Simulation summary

Compound & Space group & System & Functional & Remark & Result \\
\hline
ordered GeSe0.5Te0.5 & P2_1/m, No. 11 & two-dimensional structure, 2 layers thick & rev-vdW-DF2 & - & average nearest-neighbor distance 2.685 angstrom; out-of-plane distance between the outermost atoms 20.50 angstrom; average interlayer spacing 11.77 angstrom \\
Fe-Co-Pt-Ni compound FeCo2Pt3Ni2 & P4mm, No. 99 & (1 1 0) surface, film thickness 5.7 Å & r2SCAN & - & average nearest-neighbor distance 2.506 angstrom; slab thickness between the outermost nuclei 4.074 angstrom; separation of the closest pair of atoms 2.324 angstrom \\
LaZn2In & Pmma & (001) surface, 7.7 Å film & r2SCAN & - & average nearest-neighbor distance 2.812 angstrom; slab thickness between the outermost nuclei 5.227 angstrom; separation of the closest pair of atoms 2.622 angstrom \\
1T-TiSSe & - & two-dimensional structure, 2 layers thick & r2SCAN+D3(BJ) & - & average nearest-neighbor distance 2.458 angstrom; out-of-plane distance between the outermost atoms 8.860 angstrom; average interlayer spacing 5.928 angstrom \\
AlB2-type GdB2(11-20) & - & film thickness 6.5 Å & PBEsol & - & average nearest-neighbor distance 1.931 angstrom; slab thickness between the outermost nuclei 5.511 angstrom; separation of the closest pair of atoms 1.572 angstrom \\
strontium iridium nitride Sr3IrN3 & P6_3/m, No. 176 & (0001) surface, film thickness 5.2 Å & r2SCAN & - & average nearest-neighbor distance 2.176 angstrom; slab thickness between the outermost nuclei 2.682 angstrom; separation of the closest pair of atoms 1.859 angstrom \\
zirconium telluride Zr2Te & C2/m, No. 12 & (1 0 0) surface, film thickness 15.2 Å & r2SCAN & - & average nearest-neighbor distance 2.950 angstrom; slab thickness between the outermost nuclei 13.01 angstrom; separation of the closest pair of atoms 2.890 angstrom \\
strontium lanthanum iridium germanide SrLaIr2Ge4 & Amm2, No. 38 & (0 1 0) surface, film thickness 6.6 Å & r2SCAN & - & average nearest-neighbor distance 2.610 angstrom; slab thickness between the outermost nuclei 4.828 angstrom; separation of the closest pair of atoms 2.412 angstrom \\
Pd-Ni-In compound Pd4NiIn5 & P4/mmm, No. 123 & (1 0 1) surface, film thickness 12.6 Å & r2SCAN & - & average nearest-neighbor distance 2.711 angstrom; slab thickness between the outermost nuclei 11.72 angstrom; separation of the closest pair of atoms 2.605 angstrom \\
AgCu6 & Immm & (110) surface, 8.4 Å film & r2SCAN & - & average nearest-neighbor distance 2.509 angstrom; slab thickness between the outermost nuclei 6.690 angstrom; separation of the closest pair of atoms 2.480 angstrom \\
Cr3Co & Cmcm & (001) surface, 8.0 Å film & PBEsol & doubtful & average nearest-neighbor distance 2.359 angstrom; slab thickness between the outermost nuclei 5.971 angstrom; separation of the closest pair of atoms 2.303 angstrom \\
Ba-Cu-Ga compound BaCuGa3 & I4mm, No. 107 & (1 0 0) surface, film thickness 4.4 Å & r2SCAN & - & average nearest-neighbor distance 2.642 angstrom; slab thickness between the outermost nuclei 2.795 angstrom; separation of the closest pair of atoms 2.444 angstrom \\
La-Y-Ir-Ga compound LaYIrGa & Amm2, No. 38 & (0 1 0) surface, film thickness 6.2 Å & r2SCAN & - & average nearest-neighbor distance 2.673 angstrom; slab thickness between the outermost nuclei 4.649 angstrom; separation of the closest pair of atoms 2.513 angstrom \\
Au-In compound AuIn3 & - & film with its surfaces parallel to the (100) planes, ≈10 Å thick, In → Cu substitution at the outermost In sites & PBEsol & - & average nearest-neighbor distance 2.620 angstrom; out-of-plane distance between the outermost atoms 7.700 angstrom \\
Ir-Rh-Co-Al compound IrRh2CoAl4 & R-3m, No. 166 & (10-10) surface, film thickness 4.8 Å & r2SCAN & - & average nearest-neighbor distance 2.476 angstrom; slab thickness between the outermost nuclei 3.686 angstrom; separation of the closest pair of atoms 2.437 angstrom \\
LaRu2GeSi(1 0 0) & I4mm, No. 107 & film thickness 6.3 Å & r2SCAN & - & average nearest-neighbor distance 2.525 angstrom; slab thickness between the outermost nuclei 4.341 angstrom; separation of the closest pair of atoms 2.295 angstrom \\